When fluorite-type NbH2 (r2SCAN-optimized geometry) is calculated with DFT-PBEsol, the average carrier speed at the Fermi level is 5.85 ×10⁵ m/s.

We ran RPBE ΔSCF on r2SCAN+rVV10 geometries on a C atom (bonded to H, 2 C and Ru, and to Ru of the surface) of intact adsorbed Ru(EtCp)2 on bare, unpassivated (110) RuAl (adsorbed at an areal density of 1.00/nm²) (remark: its lab check passed, but had no case like this; partly dissociated, with a bond stretched by over 18%; at best metastable, as a reacted form is lower) and found that its C 1s XPS peak position on a Fermi-referenced binding-energy scale calibrated with one measured line is 284.77 eV.

When the in-layer In interstitial in free-standing InSe monolayer is calculated with r2SCAN+rVV10 (remark: the same atoms are lower as another defect; such values missed their lab check), the (+/0) defect level above the top of the valence band is 1.31 eV, the (+/0) defect level below the bottom of the conduction band is 0.76 eV, the vacuum-aligned ε(+1/0) is -4.96 eV, the (0/-) defect level above the top of the valence band is 1.81 eV, the (0/-) defect level below the bottom of the conduction band is 0.27 eV and the vacuum-aligned ε(0/-1) is -4.46 eV.

When Al-doped orthorhombic Pbcn HfO2 with 6.25% of cation sites doped and charge-compensating O vacancies on 1.56% of O sites (epitaxially strained to the (111) plane of the polar phase at +1% biaxial strain, in its own lowest-energy orientation, single Hf30Al2O63 SQS) is calculated with DFT-r2SCAN (remark: not checked against measurements), the shortest axis of the pseudocubic unit cell is 4.976 Å, the intermediate pseudocubic lattice parameter is 5.149 Å and the long-axis lattice parameter of the pseudocubic cell is 5.520 Å.

When the Co_Si substitutional defect at the coincidence-site-lattice interface of Si-terminated CoSi2(111) with β-phase Si3N4(0001) (Si3N4 strained -1.2% and -1.2% to fit a 4:1 surface-cell match at 0°, antisite density one per 0.49 nm²) is calculated with RPBE (remark: the same calculation in r2SCAN missed its lab check; an idealized interface, with no sites tried inside the Si3N4; the fracture surfaces are metastable), the ΔW_sep per antisite (Rice–Wang), antisite on the CoSi2 fracture surface, negative if embrittling is -0.78 eV.

We ran scalar-relativistic r2SCAN on the Ta + Os system (two neutral atoms in free space) (energies in the center-of-mass system, classical scattering by the repulsive branch of the lowest state identified) (remark: not checked against measurements) and found that its MTCS at 100 eV is 4.95 Å², its MTCS at 300 eV is 3.46 Å², its MTCS at 1000 eV is 2.13 Å² and its MTCS at 3000 eV is 1.27 Å².

We ran CCSD(T)//ωB97X-D3(BJ) on the CI3⁺ + I + 2e⁻ channel in electron ionization of gaseous CI4 and found that its thermochemical onset at 0 K is 9.01 eV.

We ran scalar-relativistic Hartree-Fock on an isolated pair of neutral V and Pb atoms (lowest electronic state found, spin-unrestricted) (remark: unlike r2SCAN's) and found that its net number of unpaired spins at a separation of 0.6 Å is 3, its net number of unpaired spins at a separation of 1.2 Å is 7, its net number of unpaired spins at a separation of 1.3 Å is 7, its net number of unpaired spins at a separation of 1.4 Å is 7, its net number of unpaired spins at a separation of 2.2 Å is 1 and its net number of unpaired spins at a separation of 2.4 Å is 1.

When the reaction O-H* + Si(nPr)(OMe)3 → O-Si(OMe)3* + C3H8 (first ligand exchange) on α-cristobalite SiO2(101) with 4.9 single Si-OH groups per nm² (surface cell area 1.63 nm²) is calculated with ωB97M-V//r2SCAN+rVV10 (remark: r2SCAN+rVV10 missed its lab check on barriers; a higher saddle may lie on the way), the activation barrier from the adsorbed state is 2.23 eV, the ETS − E(separated reactants) is 1.07 eV and the barrier for the back reaction of the adsorbed products is 3.17 eV.

When the reaction Si-CH3 + H2 → Si-H + CH4 of one molecule with one Si-CH3 bond in amorphous carbon-doped silicon oxide (SiCOH) with a methyl/Si molar ratio of one third (represented by Si30C10O55H30) (attack on Si bonded to 3 O and 1 C, cleaving one 1.84 Å bond to C that carries 3 H and 1 Si, at 109°, 110° and 115° to that bond, site chosen for low TS energy) is calculated with r2SCAN on r2SCAN+rVV10 geometries (remark: the same calculation in r2SCAN+rVV10 missed its lab check on reaction energies; the glass is a bond-switching model), the reaction energy (relative to the gas-phase molecule and pristine glass, by-product in the gas phase, negative if exothermic) is -0.28 eV.

We ran ωB97M-V//ωB97X-D3(BJ) on bond cleavage in isolated RuH2(PF3)2⁻ giving RuH2(PF3) + PF3⁻ (remark: not checked against measurements) and found that its dissociation energy at 0 K is 3.97 eV.

When tetragonal (P42/nmc) Hf0.5Zr0.5O2 (clamped to the polar phase's (101) plane at +3% biaxial strain, in its own lowest orientation, one quasi-random Hf16Zr16O64 cell) is calculated with DFT-r2SCAN (remark: not checked against measurements; the tetragonal cell is distorted, and is tetragonal only on average), the shortest axis of the pseudocubic unit cell is 5.061 Å, the intermediate pseudocubic lattice parameter is 5.202 Å and the long-axis lattice parameter of the pseudocubic cell is 5.231 Å.

We ran r2SCAN with semicore states on the 48 In atoms in amorphous In-Ga oxide (In:Ga = 2:1) (defect-free, quenched sample 1) (remark: such values missed their lab check, which had only other elements; a learned potential made the glass) and found that its avg. ¹¹⁵In QCC magnitude (C_Q, all sites) is 213 MHz, its mean absolute ¹¹⁵In quadrupolar coupling constant C_Q over the 18 sites coordinated by 5 O atoms is 225 MHz and its mean absolute ¹¹⁵In quadrupolar coupling constant C_Q over the 27 sites coordinated by 6 O atoms is 205 MHz.

When substitutional sulfur on the oxygen site (S_{O}) in monoclinic HfO2 (charge +3, spin 1/2, on the O site with 3 Hf at a mean 2.08 Å, about C1 symmetry, nucleus: O with 1 S at 1.70 Å and 3 Hf at 2.21 to 2.33 Å, 1.7 Å from the atom with the most spin) is calculated with DFT-HSE06 (remark: this charge is never the stable one), the p contribution to the site's PAW-sphere spin magnetisation is 0.113 electrons.

When gaseous SnCl3(OiPr)⁻ (doublet, anion of: trichloro(isopropoxo)tin) is calculated with ωB97X-D3(BJ), the minimum center–ligand bond length r(Sn–Cl) is 2.414 Å, the max. central atom-ligand distance d(Sn-Cl) is 2.515 Å, the Sn–O distance is 1.977 Å, the min ∠Cl-Sn-Cl is 101 degrees, the max. bond angle Cl-Sn-Cl is 149 degrees and the smallest angle subtended at tin by its chlorine and oxygen neighbours is 94 degrees.

We ran scalar-relativistic r2SCAN on an isolated pair of neutral Ti and Te atoms (lowest electronic state found) and found that its energy difference ΔE between the second-lowest and lowest electronic configurations found at a separation of 1.3 Å is 0.17 eV, its energy difference ΔE between the second-lowest and lowest electronic configurations found at a separation of 1.4 Å is 0.36 eV, its energy difference ΔE between the second-lowest and lowest electronic configurations found at a separation of 1.5 Å is 0.04 eV, its energy difference ΔE between the second-lowest and lowest electronic configurations found at a separation of 1.6 Å is 0.26 eV, its energy difference ΔE between the second-lowest and lowest electronic configurations found at a separation of 1.8 Å is 0.82 eV and its energy difference ΔE between the second-lowest and lowest electronic configurations found at a separation of 2.2 Å is 0.87 eV.

When an In atom (bonded to 6 O at 2.13 to 2.39 Å) in In-Ga-Zn oxide (amorphous, 3:1:1 metal atomic ratio) (pristine, quenched model 1) is calculated with LAK on r2SCAN geometries (remark: such values missed their lab check, which had only other elements; a learned potential made the glass), the nuclear quadrupole interaction constant C_Q(¹¹⁵In) is 157 MHz.

We ran collision-limit rate theory on ωB97M-V//ωB97X-D3(BJ) on the protonolysis reaction Al(CH3)2Cl + HN(CH3)2 → Al(N(CH3)2)(CH3)2 + HCl in the gas phase (remark: this method missed its lab check on rates; no saddle was found, and the real rate may be far lower; the pair may be trapped as a complex) and found that its log10 of the upper-bound bimolecular rate constant in cm³/(molecule·s) at 100 °C (high-pressure limit) is -21.5, its log10 of the upper-bound bimolecular rate constant in cm³/(molecule·s) at 200 °C (high-pressure limit) is -19.2, its log10 of the upper-bound bimolecular rate constant in cm³/(molecule·s) at 300 °C (high-pressure limit) is -17.7 and its log10 of the upper-bound bimolecular rate constant in cm³/(molecule·s) at 400 °C (high-pressure limit) is -16.7.

When an m-Hf0.5Zr0.5O2 (100) slab in vacuum (P21/c, 6 cation layers) (Hf and Zr on alternating planes, each surface covered with 1 HF per 27 Å² cell) is calculated with PBEsol on r2SCAN+rVV10 geometries (remark: not checked against measurements), the E_surf (mean of both faces, relative to the crystal and free HF at 0 K) is 0.42 J/m², the relative energy ΔE taking the bulk m-phase (P21/c) and isolated HF at 0 K as zero is 120.8 meV per cation and the adsorption energy per HF relative to the bare film (negative if favorable) is -2.181 eV.

When the (111) coherent twin boundary in InP (space group F-43m) (rotation twin, repeat distance 34 Å along the normal) is calculated with HSE06 on r2SCAN geometries (remark: not checked against measurements; a shift away from the gap comes only from the repetition), the calculated bandgap narrowing is -0.006 eV, the valence band maximum relative to that of the perfect crystal is 0.004 eV and the conduction band offset relative to the perfect crystal (positive upward) is 0.010 eV.

We ran rev-vdW-DF2 on monolayer SnS2 on monolayer GaS (parallel, AbbA BcA stacking) (anion positions in capital letters, lowest plane first, strained to remove the lattice mismatch) (remark: not checked against measurements) and found that its vacuum-aligned VBM (upper-side vacuum) is -6.351 eV and its CB edge position vs. top vacuum level is -5.401 eV.

We ran scalar-relativistic r2SCAN on an isolated pair of neutral Na and Hf atoms (lowest electronic state found, the interaction energy over the bare nuclei's repulsion) (remark: not checked against measurements; lacks spin-orbit coupling, which matters here) and found that its Coulomb screening function at an internuclear distance of 2.6 Å is 1.59e-05 and its Coulomb screening function at an internuclear distance of 2.8 Å is -4.17e-05.

When the gas-phase reaction Hf(OMe)4 → HfH(OMe)3 + HCHO is calculated with transition-state theory on ωB97M-V//PBE0-D3(BJ) (remark: not checked against measurements; the saddle lies below the separated products), the lg(k∞/s⁻¹) at T = 200 °C is -11.1, the lg(k∞/s⁻¹) at T = 300 °C is -6.6 and the lg(k∞/s⁻¹) at T = 400 °C is -3.4.

When an isolated neutral Kr–Kr atom pair (pair energy minus the sum of the isolated-atom energies, lowest state found) is calculated with scalar-relativistic ωB97M-V (remark: the same calculation in r2SCAN missed its lab check on noble gases' repulsion below 80 eV), the E_int at R = 0.3 Å is 8300.2 eV, the E_int at R = 0.35 Å is 5622.1 eV, the E_int at R = 0.4 Å is 3900.5 eV, the E_int at R = 0.45 Å is 2797.5 eV, the E_int at R = 0.5 Å is 2082.5 eV and the E_int at R = 0.6 Å is 1149.0 eV.

When MoCl4 adsorbed on Mo(110) with an B precoverage of 23.2 nm⁻² (1.12 nm² surface supercell) is calculated with optB88-vdW//rev-vdW-DF2 (remark: the same calculation in rev-vdW-DF2 missed its lab check on clean surfaces; an adsorbed state may be short-lived; it may split as it lands), the ΔE_ads relative to the clean surface (positive = weaker adsorption) is 2.01 eV.

When beta-LiAl (r2SCAN-optimized geometry) is calculated with DFT-PBEsol, the average carrier speed at the Fermi level is 5.96 ×10⁵ m/s.

We ran DD-PBE0 on HSE06 geometries on titanium in an interstitial position (Ti_{i}) in Si-I (charge +1, spin 3/2, about Td symmetry, nucleus: Si with 4 Si at 2.35 to 2.42 Å and 1 Ti at 2.77 Å, 2.77 Å from the atom with the most spin, mean of 6 alike) and found that its local spin population from Voronoi analysis is 0.112 electrons.

When bare W(110) with adsorbed AlMe2Cl (adsorbed as the whole molecule, 0.88 per square nanometre) is calculated with r2SCAN+rVV10 (remark: this method missed its lab check; counts from the monomer, though the vapour can be largely dimers; at best metastable, as a reacted form is lower in r2SCAN+rVV10), the E_slab+ads − E_slab − E_ads,free is -2.37 eV.

When a free-standing 0.8 nm diameter [110] nanowire of IrAl (space group Pm-3m) (16 atoms per repeat, as Al8Ir8) is calculated with DFT-r2SCAN (remark: not checked against measurements), the energy per atom relative to the bulk crystal at 0 K is 1.192 eV per atom and the surface excess energy based on nominal area at 0 K is 2.86 J/m².

When a freestanding 0.59-nm-thick (101)-oriented thin film of WSi2 (space group I4/mmm) (6 atomic planes, both surfaces ending in Si 0.99 Å above the adjacent W plane as cut) is calculated with DFT-r2SCAN (remark: this method missed its lab check on elements' work functions), the Φ is 5.05 eV.

We ran HSE06 on r2SCAN geometries on an O atom (bonded to 4 In at 2.07 to 2.33 Å) in amorphous In2O3 (a-In2O3) (pristine, quenched model 1) (remark: such values missed their lab check; a learned potential made the glass) and found that its ¹⁷O quadrupolar coupling constant C_Q is -2.20 MHz.

When the gas-phase fragmentation of precursor ion Al(NCO)3⁺ to product ion Al(NCO)2⁺ and neutral NCO is calculated with ωB97M-V//ωB97X-D3(BJ) (remark: not checked against measurements), the dissociation energy at 0 K is 1.97 eV.